First-principles data

Calculations on rhombohedral Pt2Se (space group R-3m) with r²SCAN+rVV10 yield a net spin moment of 0.00 Bohr magnetons per atom. Calculations on orthorhombic TlFeO(CO3) (space group Pnma) with HSE06 yield a net spin moment of 0.00 Bohr magnetons per atom. Calculations on Zr4W3Re9 (space group Pm-3m) with r2SCAN yield a calculated density of 16.51 g cm⁻³, a cohesive energy of 7.32 eV/atom and an electronic density of states at the Fermi level N(EF) of 0.439 per eV per atom. With the learned potential PET-OMATPES, at its own relaxed structure and not DFT's, we obtain for monoclinic CoGeSe4 (space group C2/m) a MLIP-relaxed volume of 22.98 Å³/atom, a MLFF-predicted E_form after MLFF relaxation of -0.200 eV/atom and a MLIP energy above competing phases (MLIP-relaxed structures) of 124 meV atom⁻¹. Calculations on hexagonal YMoSbO7 (space group P63mc) with r²SCAN+rVV10 yield a calculated density of 4.33 g cm⁻³, an E_compound − E_competing phases of 280 meV atom⁻¹ and a cohesive energy of 5.48 eV/atom. With HSE06, we obtain for tetragonal Y4InAl3 (space group P4/mmm) a computed bandgap of 0.00 eV. Calculations on the (120) surface plane of tetragonal HgCd4S5 (space group I-4) with r²SCAN+rVV10 yield an E_vac − E_VBM of 6.13 eV. Calculations on tetragonal W2NiCu (space group I-4m2) with r2SCAN yield a formation enthalpy of 0.35 eV/atom. Calculations on orthorhombic Sr3Y2Si3 (space group Pbam) with r2SCAN yield a calculated density of 3.56 g cm⁻³, a cohesive energy of 3.95 eV/atom and an electronic density of states at the Fermi level N(EF) of 0.101 per eV per atom. With r2SCAN, we obtain for monoclinic ScMoN2 (space group C2/m) a mean atomic volume of 10.6 Å³/atom. Calculations on orthorhombic chloryl fluoride (ClO2F) (space group P212121) with r2SCAN yield a mean atomic volume of 16.3 Å³/atom. Calculations on orthorhombic chromium(II) orthosilicate (Cr2SiO4) (space group Fddd) with r²SCAN+U+rVV10 yield a G of 69 GPa and a Young's modulus of 176 GPa. Calculations on trigonal Sr2CoRh2 (space group P-3m1) (double counting: fixed, bands: pbesol, kelvin: 600) with PBEsol+DMFT at 600 K with a fixed double counting yield a magnetic-ion share of the DMFT DOS at the gap edge where that share is smaller (0 if gapless or if a wide band sets the gap) of 0.00 %. Calculations on the (221) surface of CaYMnZrO6 (space group Cc) with r2SCAN yield a γ_surf of 1.23 J/m^2. Calculations on hexagonal Ti2Nb7WSe16 (space group P-6m2) with r²SCAN+rVV10 (remark: the magnetic order is undecided) yield a largest atomic magnetic moment of 0.75 μ_B, a magnetic polarization J of 0.03 T, an absolute value of the spin polarization at EF of 36 % and an energy of the lowest non-ferromagnetic order relative to the ferromagnetic state of 3 meV per magnetic atom. Calculations on CeMnInCl6 (space group P42nm) with r²SCAN+U yield a calculated density of 3.16 g cm⁻³ and an E_compound − E_competing phases of 86 meV atom⁻¹.